Simulation summary

cubic ZrNi4In in No. 216 by DFT (r2SCAN) -> root-mean-square Fermi speed ⟨v_F²⟩^(1/2) 2.55 10⁵ m/s, plasma frequency along the a axis 3.13 eV, plasma frequency along the b axis 3.13 eV, plasma frequency along the c axis 3.13 eV
cubic Sc3RhO6 in No. 206 by DFT (r2SCAN) -> heat of formation -3.1 eV/atom
rhombohedral MgIn2Se2S2 in No. 166 by DFT (r2SCAN) -> D_calc 4.30 g/cm³, signed distance to the hull of all other phases (positive above) 1 meV atom⁻¹, energy of cohesion 3.49 eV/atom
Ag2SiS3 in P21/c by hybrid DFT (HSE06) -> computed direct band gap 2.73 eV
trigonal Ca2Mg(CO3)3 in No. 159 by r²SCAN+rVV10 -> heat of formation -2.4 eV/atom
monoclinic Ce3Co2Si4 in No. 12 by DFT (r2SCAN) -> average formation energy E_f for a vacancy set 1.78 eV
triclinic Nb48Si15P in No. 1, dilute P solute by DFT (r2SCAN) -> dopant heat of solution ΔH_sol -3.04 eV, dissolution energy per dopant atom at saturation -0.13 eV, volume change per dopant atom -2.3 Å³, binding energy of the impurity-vacancy pair 0.05 eV
triclinic VS4I in No. 2 by DFT (r2SCAN) -> bulk elastic modulus 12 GPa
monoclinic GaTa3O9 in No. 15 by hybrid DFT (HSE06) -> minimum direct CB1–CB2 splitting near the CBM (HSE06, up to 5 eV) 0.18 eV
paratellurite (TeO2), antimony substitutional on tellurium by r²SCAN, against HSE06's band edges -> deepest defect level measured from the nearest band edge 1.22 eV, acceptor ionization energy ΔE_A from the valence band edge 1.22 eV, classical capture barrier height in the configuration coordinate diagram 1.13 eV, acceptor-related emission peak energy 2.03 eV
tetragonal TiTaAl6 in No. 123 by DFT (r2SCAN) -> V/N 16 Å3/atom
orthorhombic Sr2Pt10H in No. 35 by RPBE (remark: −1.28 eV on another face) -> RPBE adsorption energy difference E_ads(H) − E_ads(O) -0.62 eV
rhombohedral Zr6ON in No. 148 by DFT (r2SCAN) -> G-modulus 67 GPa, elastic modulus (E) 173 GPa
orthorhombic Ti4GaN2 in No. 63, dilute Ta solute by DFT (r2SCAN) -> tantalum heat of solution 0.11 eV, Ta solution enthalpy at saturation 0.21 eV, Ta solute misfit volume ΔV 1.6 Å³
PbO2 in Pnma, interstitial Al by DFT (r2SCAN) (remark: for that concentration alone, with the framework broken) -> E_b of one added Al atom 6.78 eV
(001) monoclinic Mg2RhSi2 surface in No. 12 by DFT (r2SCAN) -> WF 4.4 eV
(20-1) monoclinic FeCo4Ga surface in No. 12 by DFT (r2SCAN) -> surface energy 2.2 J/m2
half-Heusler NbCoSb in F-43m, (210) surface by DFT (r2SCAN) -> surface energy 1.3 J/m2
(101) tetragonal BeP2 surface in No. 141 by DFT (r2SCAN) -> surface energy 1.1 J/m2
Hg4TeS3 in Pmn21, (230) surface by r²SCAN+rVV10 -> surface energy 0.3 J/m2
(10-2) monoclinic BiMg4Al3Cr4S16 surface in No. 10 by DFT (r2SCAN) -> surface energy 0.9 J/m2
orthorhombic RbInTe in No. 62 by G₀W₀@r²SCAN -> computed E_g^G₀W₀ 1.73 eV
rhombohedral GaTe in No. 166 by r²SCAN+D4 -> G-modulus 16 GPa, elastic modulus (E) 40 GPa
Sr16Al24PO48Se3 in F-43m by DFT (r2SCAN) -> heat of formation -3.2 eV/atom
monoclinic Cu16Cd8GeSi7Se24S8 in No. 8 by r²SCANh -> computed band gap with SOC 1.47 eV, D_calc 5.21 g/cm³, signed distance to the hull of all other phases (positive above) 6 meV atom⁻¹
(100) monoclinic Hf4Co2In3Ga2 surface in No. 10 by DFT (r2SCAN) -> r2SCAN E_ads(N2, molecular) -0.49 eV
Hg5Br2 in C2/c by r²SCAN+rVV10 -> net spin moment 0.0 μ_B/atom
tetragonal ErCu4P2 in No. 136 by DFT (r2SCAN) -> G-modulus 62 GPa, elastic modulus (E) 160 GPa
hexagonal DyPdPb in No. 189 by DFT (r2SCAN) -> heat of formation -0.8 eV/atom
monoclinic CuAs2O6 in No. 12 by r²SCAN+U -> D_calc 5.75 g/cm³
PbNiO3 in R3c by r²SCAN+U -> V/N 12 Å3/atom
tetragonal Sr4CaAu2O8 in No. 139 by hybrid DFT (HSE06) -> computed direct band gap 2.82 eV, computed band gap with SOC 2.82 eV